Crystal; Space group; Functional; Remark; Mixing energy relative to VB2 and MoB2 in the P6/mmm structure [meV/atom]
VMo2B6; #166; PBE; doubtful: the cell and its end members may not have kept one structure; 7.473